SrZrZn4Sb4 (space group P2/m), +1.5% biaxial strain in the (001) plane by DFT-PBEsol -> density of states within about 0.2 eV of the Fermi energy 0.475 states/eV per atom
A15 V3Au (space group Pm-3n) by DFT-PBE -> density of states within about 0.2 eV of the Fermi energy 1.809 states/eV per atom
TaMoTe<sub>4</sub> (space group P-6m2), +2.4% biaxial strain parallel to (0001), zero out-of-plane strain by rev-vdW-DF2 -> density of states within about 0.2 eV of the Fermi energy 0.535 states/eV per atom, average in-plane normal stress (+ tensile, − compressive) 3.252 GPa
CuInO<sub>2</sub> (space group P4/mmm), at p = 12 GPa by RPBE -> density of states within about 0.2 eV of the Fermi energy 0.266 states/eV per atom, average Fermi velocity 6.186 10⁵ m/s